GeO2, Na migration by the interstitial mechanism, rutile, charge +1 / RPA+ on r²SCAN's orbitals (remark: this method missed its lab check) / migration barrier (along [0 0 1]) 0.22 eV